- K2Y4Cu4Se9 (C2/m, monoclinic): r²SCAN highest phonon frequency ω_max 239 cm^-1, frequency of the uppermost LO branch as q → 0 239 cm^-1, average phonon wavenumber 130 cm^-1, θ_D (from mean phonon frequency) 250 K, largest gap in the phonon spectrum 0 cm^-1, ZPE 24.2 meV per atom